## trigonal ScInN2 in P3m1, no. 156, +3.6% biaxial strain in the (0001) plane, other dimensions held
MACE-MPA-0 (machine-learned potential) results
energy relative to the unstrained cell: 31.76 meV/atom
mean in-plane stress, positive in tension: 8.556 GPa